First-principles data

Compound, Symmetry, Case, Method, Remark, Result
hydroxylated m-HfO₂(001) at a bridging OH coverage of 7.6 nm⁻², -, "C atom (in C11H24HfN3; bonded to 3 H and N; C-N 1.46 Å; one of 4 alike) of reacted HfCp(NMe2)3 (turned into C11H24HfN3 (with H from the slab, on Hf and O)), coverage 0.95 per nm²", r2SCAN ΔSCF on r2SCAN+rVV10 geometries, not checked against measurements; other products may be lower, core-level C 1s binding-energy shift (relative to C bonded to 3 H and N in gaseous HfCp(NMe2)3) 0.25 eV; initial-state part of the C 1s shift (relative to C bonded to 3 H and N in gaseous HfCp(NMe2)3) 1.29 eV; final-state (screening) part of the C 1s shift (relative to C bonded to 3 H and N in gaseous HfCp(NMe2)3) -1.04 eV
hexagonal GaN, -, "Mn dopant on a Ga site paired with a N-site vacancy (MnGa–VN), charge +2, spin 3/2, about Cs symmetry, nucleus: Mn with 3 N at 1.90 to 1.91 Å, part of the defect and with the most spin", PBEsol on HSE06 geometries, may be spin-contaminated, net spin on the atom (in its Voronoi cell) 3.293 electrons
an In dangling bond (backed by two P and one O) near the interface of Al2O3 on In-terminated InP(001), -, "0.4 Å into the InP from interface 2, the lower cation-terminated (001) face of InP against Al2O3, total charge +1, reaction: In-H → bare In + H in a nearby bond", HISS, one path at one site in one model; the bonds that change differ from those named; not checked against measurements, energy of the transition state relative to the neutral passivated site alone and a hole at the valence edge of InP 0.40 eV
Ga₃AlP₄, P-43m, "Cr dopant on an Al site (CrAl), an ordered alloy, with the pure elements as reservoirs", hybrid DFT (HSE06), a hybrid suits this metal reservoir poorly; not checked against measurements, formation energy with Fermi level in mid gap 1.88 eV; most stable charge with Fermi level in mid gap -1 e; formation energy with Fermi level at valence band top (charge +1) 1.56 eV; formation energy with Fermi level at valence band top (charge 0) 1.89 eV; formation energy with Fermi level at valence band top (charge -1) 3.02 eV; formation energy with Fermi level at valence band top (charge -2) 5.11 eV
"bare diamond(100), with symmetric dimers (2×1)", -, "C atom (bonded to O and 2 C, and to C of the surface; one of 2 alike) of intact adsorbed acetylacetone (enol), coverage 0.99 per nm²", r2SCAN ΔSCF on r2SCAN+rVV10 geometries, "at best metastable, as a reacted form is lower", "core-level C 1s binding energy (from the vacuum level of the adsorbate-free surface, calibrated to one measured line) 291.82 eV; core-level C 1s binding-energy shift (relative to the substrate's own line) 0.87 eV; initial-state part of the C 1s shift (relative to the substrate's own line) 0.37 eV; final-state (screening) part of the C 1s shift (relative to the substrate's own line) 0.50 eV"
HfAl₂O₅ with an amorphous structure, -, "reaction Hf-O + HBr → Hf-Br + H-O of one molecule with one Hf-O bond, at one 2.07 Å bond picked as typical, with the attacked Hf bonded to 7 O, and the leaving O to 1 Al and 2 Hf at angles of 109° and 114° to the bond, in the product", r2SCAN+rVV10, a learned potential made the glass; other bonds change too; the molecule splits at another bond first; the attacked bond doesn't fully break, distance from the attacked Hf to the leaving O 2.32 Å; distance from the attacked Hf to the molecule's Br 2.75 Å; distance from the molecule's Br to the transferred H 2.24 Å; distance from the leaving O to the transferred H 0.98 Å
a-In–Ga–Zn–O with cation ratio In:Ga:Zn = 2:3:1, -, "Zn atom (with a share of the trapped electrons; neighbours O at 1.95, 1.96 and 2.34 Å; nearest metal In at 2.53 Å; 0.93 Å from the defect) at an O vacancy with one H 2.9 Å away (charge -1; as H on metal; the missing O was bonded to 2 In and 2 Ga; the metals nearest to the vacant site are Zn at 0.9 Å, In at 2.2 Å, In at 2.4 Å, Ga at 2.6 Å and Zn at 3.4 Å)", DFT (r2SCAN), "a learned potential made the glass; metals trap two of the electrons, and in HSE06 such forms are almost never as stable as charge +1", gain of s electrons in the atom's sphere (relative to the same atom without the defect) 0.14
near-interfacial O_i defect in a heterostructure of a-Al₂O₃ on bixbyite In₂O₃(001), -, "5.0 Å into the amorphous Al2O3 from interface 1, bonded to 2 Al + 1 O at charge 0, bonded to 3 Al at charge -2", hybrid DFT (HSE06), one site in one model; its depth differs with its charge; this method missed its lab check, isotropic O-17 hyperfine coupling of the atom with the most spin (charge state -1) -47.1 MHz
clean TiN(100) surface, -, "ordered monolayer of the alcohol C18H38O (R-OH → RO* + ½ H2, R = octadecyl)", BEEF-vdW on rev-vdW-DF2 geometries, "not checked against measurements; a small difference, which magnifies errors", "reaction energy per added molecule (on going from 3.20 to 3.74 per nm², negative if favourable) -2.8 eV; reaction energy per added molecule (on going from 3.74 to 4.48 per nm², negative if favourable) -2.5 eV"
glassy InGaZnO₄, -, "In atom (bonded to 5 O; to 6 O without the defect; 3.93 Å from the defect) at an O vacancy with one H 2.2 Å away (charge -1; as H on metal; the missing O was bonded to 1 In, 1 Ga and 1 Zn; the metals nearest to the vacant site are In at 1.6 Å, Ga at 1.7 Å, Zn at 2.5 Å, Zn at 2.7 Å and Ga at 3.7 Å)", DFT (r2SCAN), "not checked against measurements; a learned potential made the glass; metals trap two of the electrons, and in HSE06 such forms are almost never as stable as charge +1; without the cell's charged background, about 0.2 eV higher per unit of positive charge; with the core hole its sign may differ", initial-state In 1s binding-energy shift (relative to its element's mean in the defect-free film) -0.09 eV; initial-state In 1s binding-energy shift (relative to the same atom without the defect) -0.52 eV
Ru2Al3, I4/mmm, "P migration by the interstitial mechanism, in the fastest direction, within the (001) plane", r2SCAN+rVV10 + harmonic transition-state theory on rescaled r2SCAN geometries and vibrations, "not checked against measurements; most of the impurity would be trapped at vacancies, so a measured diffusivity would be lower", log10 of the diffusivity in m²/s (100 °C) -23.0; log10 of the diffusivity in m²/s (400 °C) -15.6; log10 of the diffusivity in m²/s (800 °C) -12.1; activation energy of diffusion (Arrhenius slope at 400 °C) 1.23 eV; log10 of the diffusion prefactor D0 in m²/s (400 °C) -6.3
"Sn_2/H:Si(100)-(2×1), each dimer atom singly H-capped", -, unreacted with the surface, r2SCAN+rVV10, this method missed its lab check; rests on an intact structure that is metastable against reacting with the surface; the flat form isn't level, energy of the heaped or upright form less the flat-lying form 0.71 eV
AlSb, F-43m, "PKA on the Sb sublattice, bonded to 4 Al, 144-atom cell at 0 K, kicked along [-0.2 -1 -0.57], 29° from pointing at a bonded neighbour, on a line that passes 1.3 Å from the Al atom 2.3 Å ahead", r2SCAN molecular dynamics, -, greatest kinetic energy of any other atom (after a recoil of 17.2 eV) 4.1 eV
zircon-type HfSiO₄, -, "F dopant on an O site paired with a Ti dopant on a Hf site (FO–TiHf), charge 0, spin 1/2, about Cs symmetry, nucleus: Si with 4 O at 1.62 to 1.63 Å, 3.45 Å from the atom with the most spin", DD-PBE0 on HSE06 geometries, -, net spin on the atom (in its Voronoi cell) 0.001 electrons
monoclinic ZrO₂, P2₁/c, "Ni dopant on a Zr site (NiZr), charge +2, spin 1, about C1 symmetry, nucleus: Ni with 6 O at 1.84 to 2.00 Å, part of the defect, 1.92 Å from the atom with the most spin", PBEsol on HSE06 geometries, "transition-metal guests' couplings missed their lab check; a lower, rearranged state exists; much of the isotropic part may be the PAW potential's error; the orbital term is left out, and may be large", isotropic ⁶¹Ni hyperfine coupling a 7.89 MHz
TiCl₄* + H* ⟶ TiCl₃* + HCl* over the Si-terminated C54-phase TiSi₂(111) slab precovered with 17.6 H atoms per nm², -, 1.36 nm² cell, harmonic transition-state theory on r2SCAN+rVV10//rev-vdW-DF2, "the same calculation in rev-vdW-DF2 missed its lab check on clean surfaces' barriers; the surface itself rearranges; the layer has a lower arrangement that the search missed; the barrier may be too high, as the path starts above the reactants' lowest state; the layer rearranges into a higher form than its reference, and a lower one may exist; the search may have missed a lower arrangement of the layer; may include a further rebuilding of the surface; may be too fast, as any rise to the separated fragments isn't counted", "log10 of the forward rate constant in s⁻¹ (200 °C, per site at unit coverages) -8.8; log10 of the forward rate constant in s⁻¹ (300 °C, per site at unit coverages) -4.9; log10 of the forward rate constant in s⁻¹ (400 °C, per site at unit coverages) -2.2"
clean RuAl(110) surface, -, "ordered monolayer of the alkyne C10H18 (R-C≡CH → RCC* + ½ H2, R = octyl), 3.19 molecules per nm², 2 per cell", BEEF-vdW on rev-vdW-DF2 geometries, not checked against measurements; r2SCAN+rVV10's magnetism here may be an artefact, "reaction energy per molecule (from the uncoated surface and the gas, negative if favourable) -2.05 eV; work function of the uncoated surface 4.91 eV"
Ru(CO)5 adsorbed on Ru(0001) precovered with 10.1 H per nm², -, 1.59 nm² cell, rev-vdW-DF2, a ligand is bound by another atom than usual; an adsorbed state may be short-lived; it may split as it lands; the search may have missed a lower arrangement of the layer, longest Ru-O bond length within the adsorbate 2.37 Å
Ca/Si co-substituted wurtzite AlN with cation-site fractions of 16.7% Ca and 16.7% Si, -, "(0001) film at +3% biaxial strain, one quasi-random Al32Ca8Si8N48 cell, lowest unconstrained path found for polarization reversal in 48 formula units", r2SCAN+rVV10, not checked against measurements, switching barrier 58.2 meV per formula unit
gaseous AlCl(NH3), -, name: amminechloroaluminium, binary-encounter-Bethe (BEB) theory on G0W0 levels//ωB97X-D3(BJ), not checked against measurements, total electron-impact ionization cross section at 50 eV 10.9 Å²; total electron-impact ionization cross section at 70 eV 10.9 Å²; total electron-impact ionization cross section at 100 eV 10.1 Å²; total electron-impact ionization cross section at 200 eV 7.55 Å²; total electron-impact ionization cross section at 500 eV 4.23 Å²; total electron-impact ionization cross section at 1000 eV 2.52 Å²
clean Cu₂O(111), -, "surface Cu atom (bonded to O, and to N of the adsorbate; 0.4 Å below the adsorbate-free surface's top heavy atom; one of 2 alike) beside intact adsorbed HfCp(NMe2)3, coverage 0.81 per nm²", r2SCAN ΔSCF on r2SCAN+rVV10 geometries, "its lab check passed, but had no case like this; another termination may be more stable; the surface is metastable, as it has a lower form; partly dissociated, with a bond stretched by over 18%; its calibration, in a metal, may not carry over; less sure for a transition metal in a compound", "core-level Cu 2p3/2 binding energy (from the vacuum level of the adsorbate-free surface, calibrated to one measured line) 937.61 eV"
Ge(100)-(2×1) slab with one OH at the same end of every dimer in a row and one H at the opposite end, -, "N atom (in C9H17N2Zr; bonded to 2 C and Zr; accepting an H bond from O; one of 2 alike) of the adsorbed product of the step O-H* + ZrCp(NMe2)3 → O-Zr(C5H5)(NMe2)2* + HNMe2, coverage 0.78 per nm²", r2SCAN ΔSCF on r2SCAN+rVV10 geometries, not checked against measurements; the product may have lower forms, "core-level N 1s binding-energy shift (relative to N bonded to 2 C and Zr in gaseous ZrCp(NMe2)3, a mean over 3 such atoms) -0.46 eV; initial-state part of the N 1s shift (relative to N bonded to 2 C and Zr in gaseous ZrCp(NMe2)3, a mean over 3 such atoms) 0.65 eV; final-state (screening) part of the N 1s shift (relative to N bonded to 2 C and Zr in gaseous ZrCp(NMe2)3, a mean over 3 such atoms) -1.11 eV"
Hf₂Si₂O₅N₂ with an amorphous structure, -, "reaction Hf-O + NH3 → Hf-NH2 + H-O of one molecule with one Hf-O bond, at one 2.03 Å bond picked as typical, with the attacked Hf bonded to 5 O and 1 N, and the leaving O to 1 Si and 2 Hf at angles of 84° and 131° to the bond", transition-state theory on r2SCAN+rVV10, not checked against measurements; a learned potential made the glass; other bonds change too; the search is unsure in glasses with a metal; the attacked bond doesn't fully break; no tunnelling or back reaction, "log10 of the rate per bond in s⁻¹ (in equilibrium with the gas at 1 bar, 400 °C) -9.9; log10 of the rate per bond in s⁻¹ (in equilibrium with the gas at 1 bar, 900 °C) -3.6"
gas-phase silylation Ti(N(CH3)2)2Cl2 + Si2H6 → Ti(N(CH3)2)(SiH3)Cl2 + SiH3N(CH3)2, -, -, transition-state theory with Eckart tunneling on PBE0-D3(BJ)//ωB97X-D3(BJ), not checked against measurements, "log10 of the rate constant in cm³ molecule⁻¹ s⁻¹ (100 °C, high-pressure limit) -30.6; log10 of the rate constant in cm³ molecule⁻¹ s⁻¹ (200 °C, high-pressure limit) -27.6; log10 of the rate constant in cm³ molecule⁻¹ s⁻¹ (300 °C, high-pressure limit) -25.6; log10 of the rate constant in cm³ molecule⁻¹ s⁻¹ (400 °C, high-pressure limit) -24.1"